Computed values

Sr2Ca2AsBiO [I4mm] (-3% biaxial strain in the (110) plane) was studied in hybrid DFT (HSE06) (remark: doubtful), where its k (589 nm) equals 0.236.